First-principles data

| Formula | Space group | System | Theory | Result |
|---|---|---|---|---|
| ordered Sn₀.₁₂₅Si₀.₈₇₅ | Pm | +1.5% biaxial strain in the (100) plane | DFT-PBE | energy relative to the unstrained cell 5.791 meV/atom; mean in-plane stress, positive in tension 2.728 GPa |
| KNaTiO3 | C2/c | +1.5% uniaxial strain along [010] | DFT-PBEsol | energy relative to the unstrained cell 0.718 meV/atom; uniaxial stress, positive in tension 1.242 GPa |
| InGaN2 | P-4m2 | -2% biaxial strain in the (001) plane | SevenNet-0 (machine-learned potential) | energy relative to the unstrained cell 6.171 meV/atom; mean in-plane stress, positive in tension -3.595 GPa |
| Ge₂CO₂ | I4̄m2 | +1% biaxial strain in the (001) plane, other dimensions held | PBE+D3 | energy relative to the unstrained cell 2.368 meV/atom; mean in-plane stress, positive in tension 3.015 GPa |
| ε-CoSi | - | -3% uniaxial strain along [001], other dimensions held | DFT-PBEsol | energy relative to the unstrained cell 13.79 meV/atom; uniaxial stress, positive in tension -14.11 GPa |
| HfNb₂VO₈ | Cmmm | +0.8% uniaxial strain along [001] | SevenNet-l3i5 (machine-learned potential) | energy relative to the unstrained cell 0.636 meV/atom; uniaxial stress, positive in tension 2.102 GPa |
| Sn4S5Te2Se | - | sheet, -0.5% biaxial strain in its plane | MACE-MPA-0 (machine-learned potential) | energy relative to the unstrained cell 0.494 meV/atom; mean in-plane stress, positive in tension -0.378 N/m |
| Pb₂MgS₂Se | P3̄m1 | +3% biaxial strain in the (0001) plane | SevenNet-l3i5 (machine-learned potential) | energy relative to the unstrained cell 10.95 meV/atom; mean in-plane stress, positive in tension 2.282 GPa |